Formula & Space group & Case & Theory & Result \\
\hline
MgCdPd$_3$Si & R3m, #160 & +0.8% uniaxial strain along [1-100] & MACE-MPA-0 (machine-learned potential) & E$_{strained}$ − E$_{unstrained}$ 0.424 meV/atom; σ$_{uniaxial}$ (tensile > 0) 1.029 GPa \\
BaSeO4 & I41/amd & - & r2SCAN+rVV10 & computed lowest direct band-gap energy E$_{dir}$ 4.677 eV \\
CoNi$_7$ & Fm$\bar{3}$m, #225 & - & HSE06 hybrid DFT & maximum site-projected spin moment 2.149 μ_B; ν$_H$ 0.220; aggregate compressional wave velocity V$_P$ 5.262 km s⁻¹; speed of sound (shear waves, polycrystal) 3.153 km s⁻¹; Debye temperature derived from elastic moduli 467.7 K \\
LiAg5Sb2O8 & P-4 & - & HSE06 hybrid DFT & heat of formation -0.73 eV per atom \\
Ca2CuZn3 & R-3m & - & TPSS & D(E) averaged from about 0.2 eV below to about 0.2 eV above E$_F$ 0.544 states/eV per atom \\
AlB$_4$N$_5$ & I$\bar{4}$m2, #119 & -0.75% biaxial strain in the (001) plane & M06-2X & computed lowest direct band-gap energy E$_{dir}$ 8.178 eV \\
NOIF$_4$ & I4cm, #108 & at 3 GPa & rVV10 & computed lowest direct band-gap energy E$_{dir}$ 1.010 eV \\
KLi$_2$Bi & R$\bar{3}$m, #166 & - & HSE06 hybrid DFT & computed lowest direct band-gap energy E$_{dir}$ 0.650 eV; reciprocal of the direction-averaged inverse hole effective mass 0.217 m_0 \\